ordered In₁.₅Ga₀.₅S₃ (space group R3, #146) | PBE | V/N 21.8 Å3/atom
NbW₂CN₂ (space group P6̄m2, #187), +2.4% [0001] uniaxial strain | PBEsol | calculated band gap 0.00 eV
InGaAlP₃ (space group P3m1, #156) | LDA (remark: without LO-TO splitting) | top zone-centre optical mode 438 cm-1
LiZnSb (space group P63mc), -1.2% uniaxial strain along [010] | AM05+U | orientationally averaged effective hole mass (harmonic average) 0.215 m0
Ca2SnO4 (space group Pbam) | PBE | formation energy from the elements -2.49 eV/atom
YAl₄BN₆ (space group P3m1, #156) | PBEsol | orientationally averaged effective hole mass (harmonic average) 0.736 m0
KNbO3 (space group Pm-3m), +3% biaxial strain in the (001) plane, other dimensions held | PBE | lowest optical phonon frequency at Γ (imaginary shown as negative) -357.7 cm-1
TiTaGe₂ (space group Pmm2, #25), (001)-plane biaxial strain: +3.6% | PBEsol | average DOS within approximately ±0.2 eV of the Fermi level 0.502 states/eV per atom | ⟨v_F⟩ 5.667 10⁵ m/s | E_strain 28.89 meV/atom | average of the two in-plane principal stresses (tension taken as positive) 7.915 GPa
Mg₃CdZn₂Se₆ (space group P3m1, #156) | PBEsol | formation energy from the elements -0.90 eV/atom
SnCdO₂ (space group P4/nmm, #129), cell parameters taken from SnZnO₂ | rev-vdW-DF2 | mean nearest-neighbor separation 2.173 angstrom | average Cd-site bond length (4 nearest neighbors) 2.131 angstrom
BiAlO₃ (space group R3m, #160), (0001)-plane biaxial strain: +0.5% | PET-OMat-S (machine-learned potential) | E_strain 0.621 meV/atom | average of the two in-plane principal stresses (tension taken as positive) 1.715 GPa
Sr2HfSnO6 (space group I4/m) | r2SCAN | formation energy from the elements -3.08 eV/atom
MnCl₂, 2D sheet | LDA+U (remark: without LO-TO splitting) | top zone-centre optical mode 295 cm-1
ordered In₀.₇₅Ga₀.₂₅S (space group I4̄2m, #121) | r2SCAN | formation energy from the elements -0.63 eV/atom
NaLaTi₂O₆ (space group I4̄2m, #121) | LDA (remark: doubtful: it includes the strain energy of another functional's geometry) | formation energy from the elements -3.37 eV/atom
4H-SiC (space group P63mc) | SevenNet-l3i5+D3(BJ) (machine-learned potential) | total energy with respect to the R3m structure 1.26 meV/atom